{"formula": "HfTi2", "sg": "P6/mmm", "case": "(10-11) surface", "xc": "r2SCAN meta-GGA", "remark": "on (10−11), O next to Hf and Ti, H to Hf", "r2SCAN H2O* dissociation barrier [eV]": 0.24, "transition-state energy ETS for dissociative adsorption of H2O (r²SCAN) [eV]": -0.84}
{"formula": "NiMn2N2", "sg": "I4/mmm", "case": "(110) surface", "xc": "r2SCAN meta-GGA", "remark": "on (110), O next to Mn, H to Mn and N", "r2SCAN H2O* dissociation barrier [eV]": 0.50, "transition-state energy ETS for dissociative adsorption of H2O (r²SCAN) [eV]": -0.065}
{"formula": "Sr4CuGa3", "sg": "Pmm2", "case": "(001) surface", "xc": "r2SCAN meta-GGA", "remark": "on the second side of (001), O next to Sr, H to Ga and Sr", "r2SCAN H2O* dissociation barrier [eV]": 0.11, "H2O dissociated-state energy with the fragments next to each other (r2SCAN meta-GGA) [eV]": -2.10, "transition-state energy ETS for dissociative adsorption of H2O (r²SCAN) [eV]": -0.669}
{"formula": "ErCu4Au", "sg": "F-43m", "case": "(111) surface", "xc": "r2SCAN meta-GGA", "remark": "on the Er side of (111), O next to Er, H to Cu and Er", "r2SCAN H2O* dissociation barrier [eV]": 0.30, "H2O dissociated-state energy with the fragments next to each other (r2SCAN meta-GGA) [eV]": -1.85, "transition-state energy ETS for dissociative adsorption of H2O (r²SCAN) [eV]": -0.689}